[r2SCAN+rVV10] otherwise clean Si(001)-2×1 with in-plane strain ε∥ = +1.5%, reaction BH2* → BH* + H* (decomposition of an adsorbed fragment; the group's H moves to a surface Si atom that is three or more bonds from its site, and its B atom bonds to a surface Si atom that is two bonds from its site) at the two atoms of one dimer (Si-BH2 and Si-H), surface supercell of 2.44 nm² (remark: a bare dimer is flat rather than buckled in some state; on this stretched face a flat dimer may be lower; other bonds change too; the surface rearranged as it relaxed): H-Si distance at the transition state (a bond that the reaction forms) = 1.68 Å, B-Si distance at the transition state (a bond that the reaction forms) = 3.65 Å, B-H distance at the transition state (a bond that the reaction breaks) = 1.85 Å, lower bound on the transition state's imaginary frequency = 1112 cm-1